DFT results

Compound; Symmetry; Case; Theory; Remark; Result
clean (-111) face of HfO2 in the monoclinic phase; -; "O atom (in C3H5O2; bonded to C, and to Hf of the surface; one of 2 alike) of reacted EtCOOH (split into C3H5O2 (on Hf) and H (on O)), coverage 0.76 per nm²"; r²SCAN+rVV10; other products may be lower; "bond length O-C 1.26 Å; bond length O-Hf (to the surface) 2.16 Å; height above the adsorbate-free surface's top heavy atom 0.9 Å"
Mo(110)-(2×1) with 0.5 ML of O in threefold hollow sites; -; "O atom (in C12H10Co2O6; bonded to C, and to 2 Mo of the surface) of reacted dicobalt hexacarbonyl tert-butylacetylene (rearranged), coverage 0.55 per nm²"; r²SCAN+rVV10; other products may be lower; "bond length O-C 1.32 Å; shortest bond length O-Mo (to the surface) 2.11 Å; longest bond length O-Mo (to the surface) 2.25 Å; height above the adsorbate-free surface's top heavy atom 0.6 Å"
Ge(100)-(2×1) slab with one OH at the same end of every dimer in a row and one H at the opposite end; -; "O atom (in C5H2F6O2; bonded to C, and to Ge of the surface; accepting an H bond from O) of reacted hexafluoroacetylacetone (enol) (turned into C5H3F6O3 (with OH from the slab, on Ge)), coverage 0.78 per nm²"; r²SCAN+rVV10; other products may be lower; "bond length O-C 1.43 Å; bond length O-Ge (to the surface) 1.84 Å; hydrogen-bond length from H to its acceptor (accepted from O) 1.73 Å; height above the adsorbate-free surface's top heavy atom 0.0 Å"
hydroxylated alpha-phase Al2O3 (0001) with 15.3 × 10¹⁴ bridging OH groups per cm²; -; "O atom (in C4FeO4; bonded to C; 2.7 Å above the adsorbate-free surface's top heavy atom; one of 2 alike) of the adsorbed product of the step Fe(CO)5 → Fe(CO)4* + CO, coverage 0.73 per nm²"; r²SCAN+rVV10; the product may have lower forms; bond length O-C 1.15 Å
hydroxylated hexagonal La2O3(0001), with 10.0 OH per nm²; -; "O atom (in C2H3O2; bonded to C, and to La of the surface; accepting an H bond from O; one of 2 alike) of reacted acetic acid (split into C2H3O2 (on La) and H (on O)), coverage 0.83 per nm²"; r²SCAN+rVV10; "one of several forms of this termination; the surface is metastable, as it has a lower form; other products may be lower"; "bond length O-C 1.26 Å; bond length O-La (to the surface) 2.71 Å; hydrogen-bond length from H to its acceptor (accepted from O) 1.94 Å; height above the adsorbate-free surface's top heavy atom 0.9 Å"
hydroxylated anatase TiO2(001), with 4.7 terminal OH per nm²; -; "O atom (bonded to C and Si, and to Ti of the surface; one of 2 alike) of intact adsorbed Si(nPr)(OMe)3, coverage 0.78 per nm²"; r²SCAN+rVV10; the real surface's full reconstruction is left out; "bond length O-C 1.41 Å; bond length O-Si 1.81 Å; bond length O-Ti (to the surface) 2.06 Å; height above the adsorbate-free surface's top heavy atom 0.4 Å"
clean (111) surface of aluminum; -; "O atom (in C6H5CoO; bonded to C) of the adsorbed product of the step CoCp(CO)2 → Co(C5H5)(CO)* + CO*, coverage 0.91 per nm²"; r²SCAN+rVV10; the product may have lower forms; "bond length O-C 1.17 Å; height above the adsorbate-free surface's top heavy atom 2.7 Å"
C; Fd-3m; Al on C's site next to O on C's site, charge -2, C1 symmetry; DFT (r2SCAN); -; "bond length O-C (at the defect) 1.285 Å; net spin moment 1 μB"
4H-silicon carbide; No. 186; aluminum–oxygen defect pair (Al_Si–O_i), 4H polytype, charge +1, Cs symmetry; PBEsol at r²SCAN's lattice; -; "bond length O-C (at the defect) 1.334 Å; bond length Al-O (at the defect) 1.905 Å"
H/Si(100)-(2×1) (1 ML, one H per dimer atom); -; "O atom (in C6H14O3V; bonded to C and V; one of 2 alike) of the adsorbed product of the step Si-H* + VO(OiPr)3 → Si-VO(OiPr)2* + iPrOH, coverage 0.85 per nm²"; r²SCAN+rVV10; the product may have lower forms; "bond length O-C 1.43 Å; bond length O-V 1.75 Å; height above the adsorbate-free surface's top heavy atom 2.8 Å"
clean c-TaN(100) with a distorted structure; -; O atom (bonded to C, and to Ta of the surface) of intact adsorbed EtCOOH, coverage 0.65 per nm²; r²SCAN+rVV10; "the thin slab distorts; the surface is metastable, as it has a lower form; at best metastable, as a reacted form is lower"; "bond length O-C 1.34 Å; bond length O-Ta (to the surface) 2.09 Å; height above the adsorbate-free surface's top heavy atom 1.5 Å"
pristine β-Ga2O3(010); -; O atom (bonded to C, and to 2 Ga of the surface) of intact adsorbed HCOOH, coverage 0.73 per nm²; r²SCAN+rVV10; "the surface is metastable, as it has a lower form; at best metastable, as a reacted form is lower; a bond of the surface opens"; "bond length O-C 1.41 Å; shortest bond length O-Ga (to the surface) 1.86 Å; longest bond length O-Ga (to the surface) 2.26 Å; height above the adsorbate-free surface's top heavy atom 0.1 Å"
silanol-terminated SiO2 (α-cristobalite, (101) face) with 4.9 single ≡Si–OH sites per nm²; -; "O atom (in CHCuO2; bonded to C and Cu; one of 2 alike) of the adsorbed product of the step O-Cu(hfac)* + HCOOH → O-Cu(O2CH)* + Hhfac (earlier: Cu(hfac)2 binds at O-H and loses hfac as Hhfac), coverage 0.61 per nm²"; r²SCAN+rVV10; the product may have lower forms; "bond length O-C 1.26 Å; bond length O-Cu 2.01 Å; height above the adsorbate-free surface's top heavy atom 1.4 Å"